First-principles data

PET-OMat-S (machine-learned potential) predicts that TiFePt2 in #139 has a formation energy from the elements of -0.68 eV atom⁻¹.
HSE predicts that WAlO4 (001) in #14 (10.0 Å thick layer) (remark: doubtful) has a calculated bandgap energy of 0.28 eV.
GGA-PBEsol predicts that a thin film exposing the (11-20) face of AgZnGa (≈9 Å thick, Ag → Au substitution at the outermost Ag sites) has an average nearest-neighbor distance ⟨d_NN⟩ of 2.629 Å, an out-of-plane distance between the outermost atoms of 7.440 Å and a minimum distance d_min from a substitution site to any atom in the rest of the slab of 2.599 Å.
GGA-PBEsol predicts that Lu_Sc (14-fold site) in Sc4PtPd2Zn in #166 (1 in every 16 substituted) has a density of electronic states g(E) within roughly 0.4 eV on either side of the Fermi level of 0.734 states/eV per atom.
HSE predicts that TiNbRu2 (110) in #123 (8.6 Å thick layer) has a calculated bandgap energy of 0.00 eV.
r²SCAN predicts that Ru_i (q = 0) in BaRu2Ge2 in #70 (supercell size: 30 atoms) has a density of electronic states g(E) within roughly 0.4 eV on either side of the Fermi level of 0.432 states/eV per atom.
BEEF-vdW predicts that Sb_Zn (site 4 of 5) in CdZn5Te6 in #156 (1 in every 15 substituted) (remark: doubtful: the moment doesn't fit the electron count, so bands are partly filled on this k-mesh) has a total magnetic moment per cell of 0.778 μB and a largest local magnetic moment (spin contribution) of 0.168 μB.
r²SCAN gives CoPt2Ni in P4/mmm an average volume per atom of 13.2 Å³/atom.